- a-Si₃N₄ with an areal density of 4.3 per nm² for NH₂ and 4.3 per nm² for NH, Mo(CO)6 adsorbed on a full inhibitor layer of HCOOH (bound by HCOOH + NH2* → CHO2* + NH3; 4.3 per nm²), in-plane cell area 1.16 nm²: transition-state theory on rev-vdW-DF2//r²SCAN+rVV10 (remark: not checked against measurements; one patch of a glass that a learned potential made; the slab has a lower form; with estimated vibrations) log10 of the rate constant of molecular desorption in s⁻¹ (150 °C) 12.2
- bare Cu(111), tetrakis(ethylmethylamido)hafnium adsorbed on a full inhibitor layer of butanethiol (bound by BuSH → C4H9S* + ½ H2; 6.1 per nm²), less one molecule per cell,, 1.48 nm² cell: transition-state theory on optB88-vdW//r²SCAN+rVV10 (remark: not checked against measurements; with estimated vibrations) log10 of the rate constant of molecular desorption in s⁻¹ (150 °C) 10.7, log10 of the rate constant of molecular desorption in s⁻¹ (250 °C) 12.5